Simulation summary

Crystal; Space group; System; Functional; Remark; Result
MnNi5Ga4 intermetallic; P4/mmm, tetragonal; -; PET-OMat-S (machine-learned potential); -; "stiffness matrix element C44 81.35 GPa; Poisson's ratio (Voigt–Reuss–Hill average) 0.386"
Fe6GaCd intermetallic; P4/mmm, tetragonal; -; PET-OMat-S (machine-learned potential); doubtful: the cell is unstable against strain in DFT; "stiffness matrix element C44 96.89 GPa; Poisson's ratio (Voigt–Reuss–Hill average) 0.322"
Ta3Nb2Rh; P4/mmm; -; SevenNet-l3i5 (machine-learned potential); -; "stiffness matrix element C44 38.81 GPa; Poisson's ratio (Voigt–Reuss–Hill average) 0.414; speed of sound (longitudinal, polycrystalline) 4.467 km/s; S-wave velocity of the polycrystalline material 1.711 km/s; elastic-constant Debye temperature T_D 222.1 K"
Rb3NbO8; I-42m; -; MACE-MPA-0 (machine-learned potential); -; "stiffness matrix element C44 15.18 GPa; Poisson's ratio (Voigt–Reuss–Hill average) 0.306; speed of sound (longitudinal, polycrystalline) 4.125 km/s; S-wave velocity of the polycrystalline material 2.183 km/s; elastic-constant Debye temperature T_D 278.6 K"
ordered Cd0.4Hg0.6Te; I-4m2, tetragonal; -; DFT (PBEsol); -; "stiffness matrix element C44 19.81 GPa; Poisson's ratio (Voigt–Reuss–Hill average) 0.350; speed of sound (longitudinal, polycrystalline) 2.919 km/s; S-wave velocity of the polycrystalline material 1.402 km/s; elastic-constant Debye temperature T_D 144.2 K"
ordered TaW0.5Mo0.5Co4; P3m1, trigonal; -; EAM (force field); -; "stiffness matrix element C44 51.61 GPa; Poisson's ratio (Voigt–Reuss–Hill average) 0.347; speed of sound (longitudinal, polycrystalline) 4.848 km/s; S-wave velocity of the polycrystalline material 2.345 km/s; elastic-constant Debye temperature T_D 334.2 K"
NbV4Co5 intermetallic; P4/mmm, tetragonal; -; PET-OMat-S (machine-learned potential); -; "stiffness matrix element C44 97.69 GPa; Poisson's ratio (Voigt–Reuss–Hill average) 0.358; speed of sound (longitudinal, polycrystalline) 6.016 km/s; S-wave velocity of the polycrystalline material 2.829 km/s; elastic-constant Debye temperature T_D 411.5 K"
CsLi2Cl3 (cesium lithium chloride); P-4m2, tetragonal; lattice parameters set to CsLi2Br3 values; SevenNet-0 (machine-learned potential); -; "stiffness matrix element C44 3.40 GPa; Poisson's ratio (Voigt–Reuss–Hill average) 0.161; speed of sound (longitudinal, polycrystalline) 2.175 km/s; S-wave velocity of the polycrystalline material 1.382 km/s; elastic-constant Debye temperature T_D 143.4 K"
Co2AuCuSn4 intermetallic; P-3m1, trigonal; -; PET-OMat-S (machine-learned potential); -; "stiffness matrix element C44 49.64 GPa; Poisson's ratio (Voigt–Reuss–Hill average) 0.330; speed of sound (longitudinal, polycrystalline) 3.943 km/s; S-wave velocity of the polycrystalline material 1.987 km/s; elastic-constant Debye temperature T_D 248.7 K"
Fe2Pt7 intermetallic; P-31m, trigonal; -; EAM (force field); -; "stiffness matrix element C44 63.49 GPa; Poisson's ratio (Voigt–Reuss–Hill average) 0.377; speed of sound (longitudinal, polycrystalline) 4.321 km/s; S-wave velocity of the polycrystalline material 1.919 km/s; elastic-constant Debye temperature T_D 267.4 K"
ordered In0.5Al0.5BSb2; I-42m, tetragonal; -; DFT (r2SCAN); -; "stiffness matrix element C44 50.00 GPa; Poisson's ratio (Voigt–Reuss–Hill average) 0.245; Vickers hardness H_V from an empirical formula 6.200 GPa; speed of sound (longitudinal, polycrystalline) 4.723 km/s; S-wave velocity of the polycrystalline material 2.744 km/s; elastic-constant Debye temperature T_D 311.0 K"
Fe6Si; R-3m; -; MACE-MPA-0 (machine-learned potential); -; "stiffness matrix element C44 73.57 GPa; Poisson's ratio (Voigt–Reuss–Hill average) 0.301; speed of sound (longitudinal, polycrystalline) 6.298 km/s; S-wave velocity of the polycrystalline material 3.360 km/s; elastic-constant Debye temperature T_D 495.0 K"
MnFePd2 intermetallic; I4/mmm, tetragonal; -; hybrid DFT (HSE06); not the ground state; "stiffness matrix element C44 59.39 GPa; largest local spin magnetic moment μ_spin 4.395 Bohr magnetons"
Ta3Fe2Au intermetallic; P4/mmm, tetragonal; -; PET-OMat-S (machine-learned potential); -; "stiffness matrix element C44 81.96 GPa; Poisson's ratio (Voigt–Reuss–Hill average) 0.355; speed of sound (longitudinal, polycrystalline) 4.374 km/s; S-wave velocity of the polycrystalline material 2.072 km/s; elastic-constant Debye temperature T_D 279.2 K"
AgCN; P6mm, hexagonal; -; rev-vdW-DF2; -; "stiffness matrix element C44 -0.25 GPa; optical transition energy (median) 5.735 eV"
TiMoCu4Ag2 intermetallic; P-4m2, tetragonal; -; SevenNet-0 (machine-learned potential); -; "stiffness matrix element C44 36.00 GPa; Poisson's ratio (Voigt–Reuss–Hill average) 0.363; speed of sound (longitudinal, polycrystalline) 4.408 km/s; S-wave velocity of the polycrystalline material 2.046 km/s; elastic-constant Debye temperature T_D 281.2 K"
Al7PAs2Sb4; R3m; -; PET-OMAD-S (machine-learned potential); -; "stiffness matrix element C44 26.74 GPa; Poisson's ratio (Voigt–Reuss–Hill average) 0.282; Vickers hardness H_V from an empirical formula 4.455 GPa; speed of sound (longitudinal, polycrystalline) 4.980 km/s; S-wave velocity of the polycrystalline material 2.744 km/s; elastic-constant Debye temperature T_D 307.6 K"
VLiC2O6; R-3, rhombohedral; -; PET-OMat-S (machine-learned potential); -; "stiffness matrix element C44 22.31 GPa; Poisson's ratio (Voigt–Reuss–Hill average) 0.257; speed of sound (longitudinal, polycrystalline) 6.439 km/s; S-wave velocity of the polycrystalline material 3.683 km/s; elastic-constant Debye temperature T_D 571.3 K"
Ru2YAsP; I4mm, tetragonal; -; PET-OMat-S (machine-learned potential); -; "stiffness matrix element C44 54.20 GPa; Poisson's ratio (Voigt–Reuss–Hill average) 0.278; speed of sound (longitudinal, polycrystalline) 5.486 km/s; S-wave velocity of the polycrystalline material 3.042 km/s; elastic-constant Debye temperature T_D 394.3 K"
CrPt4Ni3 intermetallic; I4/mmm, tetragonal; -; DFT (r2SCAN); doubtful; "stiffness matrix element C44 128.7 GPa; M_orb for the most magnetic atomic species 0.013 Bohr magnetons; Poisson's ratio (Voigt–Reuss–Hill average) 0.298; speed of sound (longitudinal, polycrystalline) 4.808 km/s; S-wave velocity of the polycrystalline material 2.577 km/s; elastic-constant Debye temperature T_D 360.8 K"
Cd2Ba2AsSbF2; P4mm, tetragonal; -; PET-MAD-S 1.6 (machine-learned potential); -; "stiffness matrix element C44 26.74 GPa; Poisson's ratio (Voigt–Reuss–Hill average) 0.273; speed of sound (longitudinal, polycrystalline) 3.495 km/s; S-wave velocity of the polycrystalline material 1.954 km/s; elastic-constant Debye temperature T_D 222.3 K"
Li3InSc8Ni4 intermetallic; I4/mmm, tetragonal; -; PET-OMat-S (machine-learned potential); -; "stiffness matrix element C44 36.83 GPa; Poisson's ratio (Voigt–Reuss–Hill average) 0.284; speed of sound (longitudinal, polycrystalline) 3.963 km/s; S-wave velocity of the polycrystalline material 2.177 km/s; elastic-constant Debye temperature T_D 270.9 K"
NbNi8 intermetallic; I4/mmm, tetragonal; -; SevenNet-l3i5 (machine-learned potential); -; "stiffness matrix element C44 87.20 GPa; Poisson's ratio (Voigt–Reuss–Hill average) 0.348; speed of sound (longitudinal, polycrystalline) 5.553 km/s; S-wave velocity of the polycrystalline material 2.678 km/s; elastic-constant Debye temperature T_D 397.4 K"
Zn2Cd4Se5Te; P3m1, trigonal; -; Stillinger-Weber (force field); -; "stiffness matrix element C44 25.02 GPa; Poisson's ratio (Voigt–Reuss–Hill average) 0.287; speed of sound (longitudinal, polycrystalline) 4.082 km/s; S-wave velocity of the polycrystalline material 2.232 km/s; elastic-constant Debye temperature T_D 247.6 K"
ScAlSi2 (scandium aluminum silicide); P-3m1, trigonal; lattice parameters set to YAlSi2 values; PET-OMat-S (machine-learned potential); -; "stiffness matrix element C44 24.20 GPa; Poisson's ratio (Voigt–Reuss–Hill average) 0.334; speed of sound (longitudinal, polycrystalline) 5.634 km/s; S-wave velocity of the polycrystalline material 2.810 km/s; elastic-constant Debye temperature T_D 347.6 K"
GaAl2Bi3; P3m1; on the lattice of GaAl2Sb3; DFT (r2SCAN); -; "stiffness matrix element C44 22.49 GPa; Poisson's ratio (Voigt–Reuss–Hill average) 0.326; speed of sound (longitudinal, polycrystalline) 3.736 km/s; S-wave velocity of the polycrystalline material 1.898 km/s; elastic-constant Debye temperature T_D 205.4 K"
Sc3Cu4 intermetallic; I4/mmm, tetragonal; -; SevenNet-0 (machine-learned potential); -; "stiffness matrix element C44 33.62 GPa; Poisson's ratio (Voigt–Reuss–Hill average) 0.386; speed of sound (longitudinal, polycrystalline) 4.854 km/s; S-wave velocity of the polycrystalline material 2.094 km/s; elastic-constant Debye temperature T_D 276.4 K"
ScNiC2 (scandium nickel carbide); P4/nmm, tetragonal; -; PET-OMat-S (machine-learned potential); -; "stiffness matrix element C44 57.24 GPa; Poisson's ratio (Voigt–Reuss–Hill average) 0.293; speed of sound (longitudinal, polycrystalline) 7.591 km/s; S-wave velocity of the polycrystalline material 4.110 km/s; elastic-constant Debye temperature T_D 628.3 K"
In6GaP7; R3; -; MACE-MPA-0 (machine-learned potential); -; "stiffness matrix element C44 26.43 GPa; Poisson's ratio (Voigt–Reuss–Hill average) 0.311; Vickers hardness H_V from an empirical formula 4.551 GPa; speed of sound (longitudinal, polycrystalline) 4.956 km/s; S-wave velocity of the polycrystalline material 2.594 km/s; elastic-constant Debye temperature T_D 292.2 K"
Cs3PoF; Pm-3m, cubic; -; DFT (r2SCAN); -; "stiffness matrix element C44 8.92 GPa; Poisson's ratio (Voigt–Reuss–Hill average) 0.254; speed of sound (longitudinal, polycrystalline) 2.454 km/s; S-wave velocity of the polycrystalline material 1.410 km/s; elastic-constant Debye temperature T_D 135.0 K"
Mn3Ag2 intermetallic; I4/mmm, tetragonal; -; PET-OMat-S (machine-learned potential); -; "stiffness matrix element C44 48.10 GPa; Poisson's ratio (Voigt–Reuss–Hill average) 0.343; speed of sound (longitudinal, polycrystalline) 4.281 km/s; S-wave velocity of the polycrystalline material 2.095 km/s; elastic-constant Debye temperature T_D 285.5 K"
Mg2NiO3 (magnesium nickel oxide); P-3m1, trigonal; -; SevenNet-l3i5 (machine-learned potential); -; "stiffness matrix element C44 94.85 GPa; Poisson's ratio (Voigt–Reuss–Hill average) 0.249; speed of sound (longitudinal, polycrystalline) 8.039 km/s; S-wave velocity of the polycrystalline material 4.648 km/s; elastic-constant Debye temperature T_D 726.1 K"